First-principles data

hydrogen interstitial defect in amorphous In-Ga-Sn oxide of metal composition In:Ga:Sn = 4:1:1 (Δμ = 0 relative to ½H2, E_F = CBM, sample 2 with 155 atoms) was studied in DFT-r2SCAN (remark: a learned potential made the glass; not checked against measurements; includes a lasting rearrangement of the glass), where its formation energy at the most stable site (charge -1, as a hydroxyl beside two trapped electrons) equals -0.10 eV.
Within rev-vdW-DF2, CO/Mo(321) with 9.0 CO nm⁻² preadsorbed (supercell area of 1.11 nm²) (remark: the surface itself rearranges; the layer rearranges into a lower form than its reference; the search may have missed a lower arrangement of the layer) is found to have a net Bader charge on the adsorbate of -1.61 e, a work function change on adsorption of 0.11 eV and a highest harmonic wavenumber of the adsorbate of 709 cm-1.
Within r²SCAN+rVV10//rev-vdW-DF2, the reaction CH3NCH* → CH3NC* + H* on Ni(111) (remark: the same calculation in rev-vdW-DF2 missed its lab check) is found to have an activation barrier from the adsorbed reactant of 0.74 eV.
the homogeneous gas-phase protolytic reaction between Zr(CH3O)2Cl2 and CH3OH producing Zr(CH3O)3Cl and HCl was studied in transition-state theory with Eckart tunneling on ωB97M-V//ωB97X-D3(BJ) (remark: this method missed its lab check on rates), where its log10 of the reaction probability per collision (100 °C, high-pressure limit) equals -6.9, its log10 of the reaction probability per collision (200 °C, high-pressure limit) equals -6.6, its log10 of the reaction probability per collision (300 °C, high-pressure limit) equals -6.4 and its log10 of the reaction probability per collision (400 °C, high-pressure limit) equals -6.2.
An In atom (bonded to 5 O and 1 H; to 6 O without the defect; 2.06 Å from the defect) at an O vacancy holding one H (charge -1; as H on metal; the missing O was bonded to 1 In and 2 Zn; nearest metals Zn at 1.8 Å, Zn at 2.0 Å, In at 2.1 Å, In at 3.3 Å and Ga at 3.4 Å) in amorphous phase of In-Ga-Zn-O with 3:1:2 cation stoichiometry was studied in LAK on r²SCAN geometries (remark: such values missed their lab check, which had only other elements; a learned potential made the glass; it may ionize in a larger cell; metals trap two of the electrons, and in HSE06 such forms are almost never as stable as charge +1), where its quadrupole coupling C_Q of ¹¹⁵In equals -197 MHz.
Within HSE06 on r²SCAN geometries, an In atom (neighbours O at 2.07, 2.11, 2.12, 2.14 and 2.53 Å; nearest metal Ga at 3.05 Å; 4.14 Å from the defect) at an O vacancy with one H 2.1 Å away (charge 0; as H on metal; the missing O was bonded to 1 In, 1 Ga and 2 Zn; the metals nearest to the vacant site are Zn at 1.6 Å, Zn at 1.9 Å, In at 2.2 Å, Ga at 3.0 Å and Ga at 3.5 Å) in amorphous phase of In-Ga-Zn-O with 1:1:2 cation stoichiometry (remark: not checked against measurements; a learned potential made the glass; it may ionize in a larger cell; this method's Ga and In couplings were 30 to 70% too small in two measured radicals; the isotropic part lacks core polarization; this form is never the stable one in HSE06) is found to have an isotropic ¹¹⁵In hyperfine coupling of 82.0 MHz, a principal ¹¹⁵In hyperfine value (smallest in size) of 81.0 MHz, a principal ¹¹⁵In hyperfine value (middle in size) of 81.0 MHz and a principal ¹¹⁵In hyperfine value (largest in size) of 86.0 MHz.
C_O–Ti_Hf in HfZrO4 in Pc, no. 7 (polar orthorhombic phase, alternating Hf and Zr (001) planes, +2 charge state, 3-fold coordinated O site, C1 symmetry) was studied in HSE06 at r²SCAN's lattice, where its mean distance from C to 2 O neighbours (for the defect's C) equals 1.446 Å.
Within r²SCAN on r²SCAN+rVV10 geometries, a surface O atom (bonded to 3 Ti, and to Si of the adsorbate; 0.3 Å below the adsorbate-free surface's top heavy atom) beside intact adsorbed SiF4 on pristine (101) facet of anatase TiO2 (surface concentration Γ = 0.86 nm⁻²) (remark: at best metastable, as a reacted form is lower) is found to have a Bader charge of O (ground state) of -1.44 e and a Bader charge of O (with the core hole, counting its charge) of -0.88 e.